Simulation summary

When an ordered Sb2Te2.5Se0.5(010) slab [Cm] (8.5 Å film) is calculated with r2SCAN (remark: doubtful: it includes the strain energy of another functional's geometry), the surface energy is 0.22 J/m2.
We ran PBE on AlBAsSb [R3m] and found that its heat of formation is 0.34 eV atom⁻¹.
When an ordered Hf0.5Ti0.5Si(010) slab [P21/m] (5.5 Å film) is calculated with AM05 (remark: doubtful: it includes the strain energy of another functional's geometry), the surface energy is 2.09 J/m2.
We ran PET-OMat-S (machine-learned potential) on TaAl12 [Im-3] and found that its lowest Γ-point phonon frequency excluding acoustic modes (imaginary reported as negative) is 118.5 cm-1.
When the (010) surface of Ga2AlAs2Sb [Imm2] (6.2 Å film) is calculated with HSEsol, the IP is 5.24 eV.
We ran PBE+D3(BJ) on a delta′-LiAl3(111) slab [Pm-3m] (16.3 Å film) (remark: doubtful) and found that its electronic DOS in a window of about ±0.2 eV centered on the Fermi energy is 0.419 states/eV per atom.
We ran PBE on an ordered Ga0.25Al0.75Sb(11-20) slab [R3m] (4.4 Å film) and found that its E_vac − E_CBM is 3.70 eV.
We ran r2SCAN on a Pb3SSe2(11-20) slab [P-3m1] (4.3 Å film) and found that its E_vac − E_CBM is 3.10 eV.
When Ge_i^0 in ordered Ge0.125Si0.875 [P-43m] (32-atom cell, Ge-rich) is calculated with PBEsol (remark: doubtful: it includes the strain energy of another functional's geometry), the formation energy E_f is 3.30 eV.
We ran HSE06 on Se substituting for S (next to 3 Cd and 1 Hg) in CdHgS2 [R3m] (1 in 14) and found that its computed largest Eg near the Fermi energy is 1.177 eV and its computed energy of the lowest unoccupied state relative to the highest occupied state is 1.177 eV.
We ran r2SCAN+D3(BJ) on the (100) surface of Ag3Sn [Pmmn] (4.7 Å film) and found that its vacuum work function is 4.48 eV.
When a rock salt CsCl(001) slab (3.4 Å film) is calculated with PBEsol+D3(BJ), the IP is 5.67 eV. In experiments on CsCl (Pm-3m), the ionisation energy is 7.71 eV (photoelectric threshold).
We ran PBE on Ga_Hf in GeHfO4 [F-43m] (1 in 4) and found that its net μ_spin per cell is 1 μB and its largest local magnetic moment (spin contribution) is 0.244 μB.
We ran HSE06@PBE on an ordered Sn0.5Si0.5O2(110) slab [I41/amd] (4.6 Å film) and found that its IP is 9.16 eV.
When ordered Ge0.125Si0.875C [P3m1] is calculated with PBEsol+D3(BJ), the computed largest Eg near the Fermi energy is 1.895 eV and the computed energy of the lowest unoccupied state relative to the highest occupied state is 1.895 eV.
We ran PBEsol on a NiAs-type NiBi(10-10) slab (3.6 Å film) and found that its surface energy is 0.80 J/m2.